Calculated properties

Formula  Symmetry  System  Method  Remark  Result
cubic Sc4C3  I-43d  As_C defect, 1 in 12  r2SCAN  doubtful  net spin moment of the cell 0.277 μB; largest spin moment on one atom 0.025 μB
rhombohedral SnGe3S2Se2  R3m  (11-20) surface plane, 7.8 Å film  r2SCAN  -  electron affinity 3.95 eV
trigonal Pt2In3  P-3m1  Mg_In defect (6-fold site), 1 in 18  rev-vdW-DF2  -  density of states within about 0.4 eV of the Fermi level 0.250 states/eV per atom
tetragonal La4HfAs5  I4  P_As defect (next to 2 Hf and 4 La), 1 in 15  HSE06  -  substitution energy -0.07 eV
trigonal Cu3In2  P-3m1  (0001) surface plane, 5.4 Å film  r2SCAN  -  work function 4.30 eV
cubic LiNiH3  Pm-3m  neutral B_i defect, 40-atom cell, from the pure elements  PET-OMat-S (machine-learned potential)  -  formation energy 2.69 eV
monoclinic K4ThO4  C2/m  (010) surface plane, 7.5 Å film  HSEsol+SOC  -  calculated smallest direct gap 2.338 eV
monoclinic Al6NAsSb4  C2  neutral V_Sb defect (site 1 of 4), 36-atom cell, from the pure elements  HSE06  doubtful: it includes the strain energy of another functional's geometry  formation energy 2.44 eV
tetragonal SrPt2ZnGe  I-4m2  (100) surface plane, 10.8 Å film  PBEsol  -  surface energy 1.07 J/m2
trigonal MgTa3Fe8  P3m1  neutral V_Fe defect (site 2 of 4), 36-atom cell  r2SCAN  doubtful: a label or description may not fit the structure that was computed  mean outward shift of the defect site's first shell of neighbours -0.095 Å
orthorhombic MgTiAu4  Cmmm  (010) surface plane, 12.9 Å film  PBEsol  -  work function 5.04 eV
orthorhombic MgCd2S3  Immm  Br_S defect (site 2 of 2), 1 in 15  HSE06  -  calculated widest gap near the Fermi level 1.700 eV; calculated gap between filled and empty levels 0.000 eV